Computed values

AlN, Mo_Al, net spin 1 μB at charge +2 and 2 μB at charge +1; HSE06 + one-dimensional multiphonon theory (remark: from an extrapolated curve; other routes probably dominate; such values missed their lab check badly, and real capture can be far faster); hole capture cross section by direct multiphonon emission at 300 K for the defect in charge state +1: 5.3e-23 cm²; hole capture cross section by direct multiphonon emission at 150 K for the defect in charge state +1: 4.7e-24 cm²; hole capture cross section by direct multiphonon emission at 450 K for the defect in charge state +1: 2.3e-22 cm²; direct multiphonon rate coefficient for hole capture at T = 300 K into the defect with initial charge q = +1: 4.9e-16 cm³/s; thermal activation energy of σp near 300 K, hole capture by the defect in charge state +1: 0.09 eV